Calculated properties

At the RPBE//r2SCAN+rVV10 level, the reaction Zr(CF3COO)* + 3 F* → Zr vacancy + ZrF3(CF3COO)(g) at a top Zr atom (originally bonded to 6 F; already out on the surface, 6.4 Å from its lattice site) on fluorinated m-ZrO₂(1̄11) with 18.0 F/nm² (in a rebuilt form of the surface, 1.33 nm² cell) (remark: not checked against measurements; a state may be metastable; the surface has many rebuilt forms, and lower ones may exist; the surface is metastable, as it has a lower form) shows a ΔE_des of the etch product of 0.50 eV. According to HSE06-D3(BJ)//r2SCAN+rVV10, the reaction Cr(acac)* + 2 F* → Cr vacancy + CrF2(acac)(g) at a top Cr atom (originally bonded to 5 F) on CrF3(01-12) at its fivefold site (1.27 nm² cell) (remark: not checked against measurements; includes a rearrangement of the surface) has a ΔE_des of the etch product of 6.34 eV. According to HSE06-D3(BJ)//r2SCAN+rVV10, the reaction SnI4* → Sn vacancy + SnI4(g) at a top Sn atom (originally bonded to 6 F) on SnF4(001) (1.65 nm² cell) (remark: not checked against measurements; a state may be metastable) has a ΔE_des of the etch product of 1.87 eV. According to RPBE//r2SCAN+rVV10, the reaction Hf(acnac)3* + Cl* → Hf vacancy + HfCl(acnac)3(g) (acnac = 4-iminopent-2-en-2-olate) at a top Hf atom (originally bonded to 4 O and 3 Cl) on chlorinated monoclinic HfO₂(1̄11) surface at a Cl coverage of 9.2 nm⁻² (1.31 nm² cell) (remark: not checked against measurements; includes the strain of a crowded layer; may include a rearrangement of the surface) has a ΔE_des of the etch product of -1.84 eV. At the RPBE//r2SCAN+rVV10 level, the reaction La(OCH3)2* + Cl* → La vacancy + LaCl(OCH3)2(g) at a top La atom (originally bonded to 8 Cl) on LaCl3(10-10) (1.96 nm² cell) (remark: not checked against measurements) shows a ΔE_des of the etch product of 1.90 eV. At the r2SCAN+rVV10 level, the reaction Zr(tfac)* + 3 F* → ZrF3(tfac)(g) (tfac = trifluoroacetylacetonate) at the added Zr atom (originally bonded to 6 F) on β-ZrF4(100) with one added ZrF4 unit (1.54 nm² cell) (remark: not checked against measurements) shows a ΔE_des of the etch product of 2.63 eV. According to ωB97M-V//r2SCAN+rVV10, the reaction Pb(OCH3)2* → Pb vacancy + Pb(OCH3)2(g) at a top Pb atom (originally bonded to 7 F) on β-PbF₂ (111) surface (1.35 nm² cell) (remark: not checked against measurements; may include a rearrangement of the surface; the vacancy's form may be peculiar to r2SCAN+rVV10) has a ΔE_des of the etch product of 2.71 eV. At the ωB97M-V//r2SCAN+rVV10 level, the reaction Ga(NH3)2* + 3 F* → GaF3(NH3)2(g) at the added Ga atom (originally bonded to 6 F) on (011̄2) surface of GaF₃ with one extra GaF₃ unit (2.01 nm² cell) (remark: not checked against measurements; a state may be metastable) shows a ΔE_des of the etch product of 3.63 eV. At the ωB97M-V//r2SCAN+rVV10 level, the reaction MgCl2(N2H4)* + 2 H* (on O) → Mg vacancy holding 2 H + MgCl2(N2H4)(g) at a top Mg atom (originally bonded to 5 O) on bare MgO(100) (1.41 nm² cell) (remark: not checked against measurements; a state may be metastable) shows a ΔE_des of the etch product of 3.14 eV. At the ωB97M-V//r2SCAN+rVV10 level, the reaction Hf(OH)3* + F* → Hf vacancy + HfF(OH)3(g) at a top Hf atom (originally bonded to 6 F) on HfF₄(100) slab (1.52 nm² cell) (remark: not checked against measurements) shows a ΔE_des of the etch product of 4.48 eV. At the RPBE//r2SCAN+rVV10 level, the reaction Cu(py)* + Cl* → Cu vacancy + CuCl(py)(g) (py = pyridine) at a top Cu atom (originally bonded to 3 Cl) on CuCl(110) slab (1.60 nm² cell) (remark: not checked against measurements; the whole slab distorted, so it may not be the real surface) shows a ΔE_des of the etch product of -0.16 eV. According to r2SCAN+rVV10, the reaction Cd(acac)* + F* → Cd vacancy + CdF(acac)(g) at a top Cd atom (originally bonded to 7 F) on CdF₂(111) slab (1.50 nm² cell) (remark: not checked against measurements) has a ΔE_des of the etch product of 4.45 eV. According to r2SCAN+rVV10, the reaction ZnCl* + F* → Zn vacancy + ZnFCl(g) at a top Zn atom (originally bonded to 5 F) on ZnF₂(101) slab (1.32 nm² cell) (remark: not checked against measurements) has a ΔE_des of the etch product of 3.46 eV. According to HSE06-D3(BJ)//r2SCAN+rVV10, the reaction Al(dmae)3* → Al vacancy + Al(dmae)3(g) (dmae = 2-dimethylaminoethoxide) at a top Al atom (originally bonded to 5 F) on alpha-AlF₃ (011̄2), 5-fold coordinated site (1.92 nm² cell) (remark: not checked against measurements; a state may be metastable; crowded by its periodic images) has a ΔE_des of the etch product of 5.93 eV. According to ωB97M-V//r2SCAN+rVV10, the reaction In(NMe3)2* + 3 F* → In vacancy + InF3(NMe3)2(g) at a top In atom (originally bonded to 6 F) on InF3(01-12) (1.17 nm² cell) (remark: not checked against measurements; a state may be metastable) has a ΔE_des of the etch product of 2.76 eV. According to HSE06-D3(BJ)//r2SCAN+rVV10, the reaction Sc(CF3COO)* + 2 F* → Sc vacancy + ScF2(CF3COO)(g) at a top Sc atom (originally bonded to 5 F) on ScF₃(100) surface at its five-coordinated site (1.62 nm² cell) (remark: not checked against measurements; includes a rearrangement of the surface; the vacancy's form may be peculiar to r2SCAN+rVV10) has a ΔE_des of the etch product of 6.22 eV.